Simulation summary

Q: What does r2SCAN+rVV10 give for a single Co adatom on one pseudomorphic layer of Zn grown on Cu(100) (remark: this method missed its lab check on metal adatoms; probably depends on the cell's size; the added element's arrangement is assumed; one such structure, met by chance)?
A: The adsorption energy from the isolated gas-phase atom, surface-incorporated or rearranged configuration is -4.062 eV.

Task: estimate the r2SCAN+rVV10 result for a single Ru adatom on one pseudomorphic layer of Cu grown on Pt(111) (remark: this method missed its lab check on metal adatoms; the program warned about an electronic state; functionals disagree on its spin; the added element's arrangement is assumed; one such structure, met by chance).
Answer: adsorption energy from the isolated gas-phase atom, surface-incorporated or rearranged configuration -4.674 eV